DFT results

[r²SCAN] O dangling bond, one Si back-bond, near the interface of SiO2 on Si0.5Ge0.5(001) held at the Si lattice parameter, 5.3 Å into the amorphous SiO2 from interface 1, total charge 0, reaction: O-H + H′2 → O-H′ + HH′ (remark: one path at one site in one model; the reactants have a lower arrangement; the products have a lower arrangement; only H's modes are counted; the same calculation in HSE06 missed its lab check): zero-point correction to the forward barrier (with hydrogen) = -0.061 eV, zero-point correction to the forward barrier (with deuterium) = -0.043 eV, zero-point correction to the reverse barrier (with hydrogen) = -0.033 eV, zero-point correction to the reverse barrier (with deuterium) = -0.024 eV, zero-point correction to the reaction energy (with hydrogen) = -0.028 eV, zero-point correction to the reaction energy (with deuterium) = -0.020 eV
[r²SCAN] O-vacancy defect near the interface of an amorphous Al2O3 film on amorphous SiO2, 1.2 Å into the amorphous Al2O3 from interface 2, total charge +1, reaction: H in the O vacancy → the vacancy + H on a nearby anion (remark: one path at one site in one model; may include a change elsewhere in the stack; more than one step, with one saddle converged; only H's modes are counted; not checked against measurements): zero-point correction to the forward barrier (with hydrogen) = -0.078 eV, zero-point correction to the forward barrier (with deuterium) = -0.055 eV, zero-point correction to the reverse barrier (with hydrogen) = -0.144 eV, zero-point correction to the reverse barrier (with deuterium) = -0.102 eV, zero-point correction to the reaction energy (with hydrogen) = 0.067 eV, zero-point correction to the reaction energy (with deuterium) = 0.047 eV
[r²SCAN] oxygen vacancy (V_O) close to the interface of indium-terminated InAs(001) with Al2O3, 0.4 Å into the amorphous Al2O3 from interface 1, the upper cation-terminated (001) face of InAs against Al2O3, total charge 0, reaction: the O vacancy + H2 → 2 H on its cations (remark: one path at one site in one model; the H2 is bound to the site; an end point may not be fully relaxed; may include a change elsewhere in the stack; the path dips below its start; the reactants have a lower arrangement; only H's modes are counted, with one too many at the saddle; not checked against measurements): zero-point correction to the forward barrier (with hydrogen) = -0.090 eV, zero-point correction to the forward barrier (with deuterium) = -0.064 eV, zero-point correction to the reverse barrier (with hydrogen) = 0.001 eV, zero-point correction to the reverse barrier (with deuterium) = 0.000 eV, zero-point correction to the reaction energy (with hydrogen) = -0.090 eV, zero-point correction to the reaction energy (with deuterium) = -0.064 eV
[r²SCAN] near-interface Si dangling bond with three C back-bonds at SiO2/4H-SiC(11-20), 0.8 Å into the 4H-SiC from interface 1, total charge 0, reaction: Si-H + H2O → Si-OH + H2 (remark: one path at one site in one model; more than one step, with one saddle converged; the reactants have a lower arrangement; the products have a lower arrangement; only H's modes are counted; not checked against measurements): zero-point correction to the forward barrier (with hydrogen) = -0.142 eV, zero-point correction to the forward barrier (with deuterium) = -0.101 eV, zero-point correction to the reverse barrier (with hydrogen) = -0.085 eV, zero-point correction to the reverse barrier (with deuterium) = -0.060 eV, zero-point correction to the reaction energy (with hydrogen) = -0.057 eV, zero-point correction to the reaction energy (with deuterium) = -0.041 eV
[r²SCAN] a Ge dangling bond (backed by three Ge) near the interface of HfO2 on Ge(001), 0.7 Å into the Ge from interface 2, the lower (001) face of Ge against HfO2, total charge +1, reaction: Ge-H → bare Ge + H in a nearby bond (remark: one path at one site in one model; an end point may not be fully relaxed; the path dips below its end; a carrier stays in the bands, so the reacting atoms have another charge; only H's modes are counted; not checked against measurements): zero-point correction to the forward barrier (with hydrogen) = -0.052 eV, zero-point correction to the forward barrier (with deuterium) = -0.037 eV, zero-point correction to the reverse barrier (with hydrogen) = -0.054 eV, zero-point correction to the reverse barrier (with deuterium) = -0.038 eV, zero-point correction to the reaction energy (with hydrogen) = 0.002 eV, zero-point correction to the reaction energy (with deuterium) = 0.002 eV
[r²SCAN] O-vacancy defect near the interface between HfO2 and GaN(0001), 0.8 Å into the amorphous HfO2 from interface 1, the Ga face, (0001), of GaN against HfO2, total charge 0, reaction: the O vacancy + H2 → 2 H on its cations (remark: one path at one site in one model; more than one step, with one saddle converged; only H's modes are counted; not checked against measurements): zero-point correction to the forward barrier (with hydrogen) = -0.109 eV, zero-point correction to the forward barrier (with deuterium) = -0.077 eV, zero-point correction to the reverse barrier (with hydrogen) = -0.069 eV, zero-point correction to the reverse barrier (with deuterium) = -0.049 eV, zero-point correction to the reaction energy (with hydrogen) = -0.040 eV, zero-point correction to the reaction energy (with deuterium) = -0.028 eV
[r²SCAN] regular hafnium–oxygen bond near the interface of HfO2 on GaAs(110), 1.8 Å into the amorphous HfO2 from interface 1, the upper (110) face of GaAs against HfO2, total charge 0, reaction: Hf-O + H2 → Hf-H + H-O (remark: one path at one site in one model; the reactants have a lower arrangement; the products have a lower arrangement; only H's modes are counted; not checked against measurements): zero-point correction to the forward barrier (with hydrogen) = -0.094 eV, zero-point correction to the forward barrier (with deuterium) = -0.066 eV, zero-point correction to the reverse barrier (with hydrogen) = -0.146 eV, zero-point correction to the reverse barrier (with deuterium) = -0.103 eV, zero-point correction to the reaction energy (with hydrogen) = 0.052 eV, zero-point correction to the reaction energy (with deuterium) = 0.037 eV